{"formula": "H-terminated Ge(110) (one H per surface Ge atom)", "case": "etch step (*Ge)(*GeH)2Ge• + COF2(g) → (*Ge)(*GeH)2GeF + COF(g) (the dangling bond taking F from COF2), cell area 1.36 nm²", "xc": "r2SCAN+rVV10", "change in outward dipole moment per cell from the initial surface to the transition state [e Å]": -0.35, "transition-state Hirshfeld charge of the reacting germanium atom [e]": 0.11, "transition-state Hirshfeld charge of the reacting carbon atom [e]": 0.23, "transition-state Hirshfeld charge of the reacting fluorine atom [e]": -0.12, "outward surface dipole change per cell from before to after the step, with any gas-phase product removed [e Å]": -0.14}
{"formula": "Si(110), with one H on each top Si atom", "case": "etch step (*Si)(*SiH)2Si• + IF5(g) → (*Si)(*SiH)2SiF + IF4(g) (the dangling bond taking F from IF5), 1.25 nm² cell", "xc": "r2SCAN+rVV10", "change in outward dipole moment per cell from the initial surface to the transition state [e Å]": 0.11, "transition-state Hirshfeld charge of the reacting silicon atom [e]": 0.06, "transition-state Hirshfeld charge of the reacting iodine atom [e]": 0.91, "transition-state Hirshfeld charge of the reacting fluorine atom [e]": -0.15, "outward surface dipole change per cell from before to after the step, with any gas-phase product removed [e Å]": -0.09}